{"formula": "cesium tetraiodogallate (CsGaI4)", "sg": "#82", "xc": "DD-r2SCANH with spin-orbit coupling", "smallest vertical gap relative to the band gap Eg, both from DD-r2SCANH [eV]": 0.43}